r²SCAN predicts that orthorhombic La2Cu3Zn5 (space group #72) has a mean atomic volume of 18 Å3/atom.
r2SCAN+rVV10 shifted to the HSE06 gap gives monoclinic RbTlSe5 (space group #8) a n∞ of 3.28, an electronic contribution to the dielectric constant of 10.8, an index of refraction at 589 nm of 4.16, an optical birefringence (λ → ∞) of 0.473, a birefringence value (Δn) at λ = 589 nm of 1.626 and a direct absorption edge (α = 1 μm⁻¹) of 1.46 eV.
r²SCAN gives TiAu5Zn4 (space group Pmmm) a Bader partial charge averaged over Ti sites of 1.44 e, a Bader partial charge averaged over Au sites of -0.77 e and a Bader partial charge averaged over Zn sites of 0.60 e.
r²SCAN predicts that monoclinic Pd6P (space group #14) has an unscreened Drude ħω_p of 3.30 eV, a lowest of the three principal unscreened plasma energies of 3.17 eV, a −ε′/ε″ (633 nm) of 0.35, a solar absorptivity of the opaque material of 37 %, a T_lum (film thickness 10 nm) of 26 % and a width of the hyperbolic frequency range of 0.00 eV.
r2SCAN+U+rVV10 predicts that monoclinic CsTi(C2O4)2·5H2O (space group #11) has an energy above the ground-state hull of 39 meV per atom and a density ρ of 2.64 g/cc.
r²SCAN predicts that cubic RhPdPtSn (space group #216) has an interband imaginary permittivity ε″ at 3 eV of 9.9 and an interband imaginary permittivity ε″ at 5 eV of 8.1.
r²SCAN gives ZnSeO4 (space group Pmn21) a mean Bader basin volume V_Bader of Zn of 9.2 Å^3, a mean Bader basin volume V_Bader of Se of 8.0 Å^3 and a mean Bader basin volume V_Bader of O of 13.3 Å^3.
r2SCAN+rVV10 predicts that tetragonal Sr2CaSnN (space group #123) has a DOS at the Fermi level of 0.57 per eV per atom.
r²SCAN predicts that orthorhombic FeP4 (iron tetraphosphide) (space group #20) has a conduction-band density-of-states effective mass of 1.3 m₀, a conduction-band effective DOS at 300 K of 3.5e+19 cm^-3, an E_CB2 − E_CB1 of 0.00 eV, a valence-band hole effective mass of 0.96 m₀, a hole DOS effective mass of 1.8 m₀ and a hole effective density of states (Nv) at 300 K of 6.1e+19 cm^-3.
r²SCAN gives orthorhombic Ba3InAlSn2 (space group #44) a magnitude of the Al quadrupole coupling constant of 2.89 MHz and a highest-frequency Al NQR line of 0.862 MHz.
r2SCAN+rVV10 gives triclinic C10H18O4 (space group #2) a modulus of rigidity of 6.3 GPa, a Young's modulus of 16.4 GPa, a Poisson's ratio ν of 0.30, a density ρ of 1.32 g/cc, a modulus of hydrostatic compression of 12.8 GPa and an elastic anisotropy (universal index) of 3.1.
r²SCAN predicts that monoclinic La2Ag3Au2 (space group #12) has a La 5d PDOS per atom integrated over occupied states of 2.3, a mean energy of the filled lanthanum 5d states measured from the Fermi level of -2.47 eV, a La 4f PDOS per atom integrated over occupied states of 0.2, a mean energy of the filled lanthanum 4f states measured from the Fermi level of -2.64 eV, an Ag 4d PDOS per atom integrated over occupied states of 9.8 and a mean energy of the filled silver 4d states measured from the Fermi level of -4.88 eV.
r2SCAN+rVV10 predicts that orthorhombic Rb4AgBr3 (space group #65) has a conduction-band density-of-states effective mass of 1.4 m₀, a conduction-band effective DOS at 300 K of 4.3e+19 cm^-3, an E_CB2 − E_CB1 of 0.51 eV, a valence-band hole effective mass of 2.2 m₀, a hole DOS effective mass of 5.3 m₀ and a hole effective density of states (Nv) at 300 K of 3e+20 cm^-3.
r²SCAN predicts that orthorhombic BaFe2OS2 (space group #59) has a conduction-band density-of-states effective mass of 5.3 m₀, a conduction-band effective DOS at 300 K of 3.1e+20 cm^-3, an energy separation to the next conduction band of the same spin of 0.00 eV, a valence-band hole effective mass of 10 m₀, a hole DOS effective mass of 15 m₀ and a hole effective density of states (Nv) at 300 K of 1.4e+21 cm^-3.
r²SCAN predicts that orthorhombic CuPdRhSe4 (space group #74) has a reflectivity at 450 nm of 52 %, a reflectivity at 550 nm of 48 %, a reflectivity at 633 nm of 46 % and a reflectivity at 650 nm of 46 %.
r2SCAN+rVV10 predicts that KInP2S7 (space group C2) has a conduction-band density-of-states effective mass of 3.2 m₀, a conduction-band effective DOS at 300 K of 1.4e+20 cm^-3, an E_CB2 − E_CB1 of 0.42 eV, a valence-band hole effective mass of 1.7 m₀, a hole DOS effective mass of 3.4 m₀ and a hole effective density of states (Nv) at 300 K of 1.5e+20 cm^-3.